First-principles data

[r2SCAN+rVV10] MoAl5 (P6322): density of states within about 0.4 eV of the Fermi level = 0.182 states/eV per atom